Calculated properties

At the r2SCAN+rVV10 level, the reaction C2H5S* + H2O → C2H6S + OH* at a full inhibitor layer of diethyl sulfide (bound by Et2S → C2H5S* + C2H5*; 2.7 per nm²) on pristine W(110) (lateral cell area: 1.48 nm²) (remark: this method missed its lab check on layers' densities and losses; the reference surface relaxed to a lower form) shows an activation barrier (from the adsorbed state) of 0.72 eV, a transition-state energy (relative to the separated reactants) of 0.32 eV, a reaction energy (from the separated reactants to the adsorbed products) of 0.02 eV, a reaction energy (from the separated reactants to the separated products) of 1.75 eV, a reaction energy (from the separated reactants to the separated products, with the surface annealed) of 1.40 eV and a desorption energy of the gaseous product of 1.73 eV.
At the transition-state theory on optB88-vdW//r2SCAN+rVV10 level, the reaction Ru(tmm)(CO)3 → Ru(tmm)(CO)2* + CO (Ru(tmm)(CO)3 = tricarbonyl(trimethylenemethane)ruthenium) at a full inhibitor layer of 3-hexyne (bound by hexyne + H* → C6H11*; 2.7 per nm²) on amorphous WO3 with 4.1 OH per nm² (a model of tungsten's native oxide) (1.46 nm² cell, gas at 10 Pa) (remark: not checked against measurements; one patch of a glass that a learned potential made; with estimated vibrations) shows a Arrhenius activation energy of desorption of the gaseous product (250 °C) of 0.14 eV and a log10 of the rate constant of desorption of the gaseous product in s⁻¹ (250 °C) of 12.7.
At the transition-state theory on rev-vdW-DF2//r2SCAN+rVV10 level, the reaction [C7H5O2]* + MoCl5 → Cl* + [C7H5O2]MoCl4 at a full inhibitor layer of benzoic acid (bound by PhCOOH + OH* → C7H5O2* + H2O; 3.4 per nm²), less one molecule per cell, on amorphous SiO2 surface bearing 4.1 OH groups per nm² (1.45 nm² supercell, gas pressure 10 Pa) (remark: not checked against measurements; one patch of a glass that a learned potential made; the slab has a lower form; with estimated vibrations) shows a log10 of the net rate per site in s⁻¹, ignoring competing reactions (250 °C) of -10.9, a log10 of the net rate per site in s⁻¹, ignoring competing reactions (400 °C) of -8.8 and a log10 of the net rate per site in s⁻¹, ignoring competing reactions (550 °C) of -7.4.
According to transition-state theory on rev-vdW-DF2//r2SCAN+rVV10 (no better than guessing on published processes), the initial uptake of bis(ethylbenzene)molybdenum with no inhibitor on bare Mo(110) versus dried amorphous SiO2, with strained, exposed Si and 1.4 free OH per nm² (10 Pa precursor partial pressure) (remark: this method missed its lab check on sticking probabilities; first steps on ideal surfaces, not a film's selectivity; one patch of a glass that a learned potential made; the slab has a lower form; this approach missed its lab check on selectivity; uptake on Mo(110) may be too high; uptake on dried SiO2 may be too low) has a log10 of the uptake rate on Mo(110) over that on dried SiO2 (150 °C) of 9.6, a log10 of the uptake rate on Mo(110) over that on dried SiO2 (250 °C) of 8.7 and a log10 of the uptake rate on Mo(110) over that on dried SiO2 (350 °C) of 8.1.